Substitutional Fe (Fe_Si) in diamond cubic silicon (charge +1, spin 3/2, about Cs symmetry, nucleus: Si with 4 Si at 2.36 to 2.37 Å, 5.98 Å from the atom with the most spin, mean of 2 alike) was studied in DD-PBE0 on HSE06 geometries (remark: not fully relaxed; may be spin-contaminated; not a gapped ground state in this method; sensitive to the k-mesh; the isotropic part lacks core polarization), where its ²⁹Si isotropic hyperfine coupling constant equals 1.30 MHz and its ²⁹Si dipolar hyperfine coupling T (A∥ = a_iso + 2T) equals 0.65 MHz.